Simulation summary

At the r²SCAN level, Ca3AlGaAs4 [C2] shows a direction-averaged hole mass m$_{h}$ (harmonic mean) of 0.268 mₑ, an ω$_{max}$(Γ) of the simulation cell of 345.1 cm^-1 and a ΔE$_{mix}$ vs. C2/c Ca$_{3}$Al$_{2}$As$_{4}$ and C2/c Ca$_{3}$Ga$_{2}$As$_{4}$ of 0.412 meV atom⁻¹.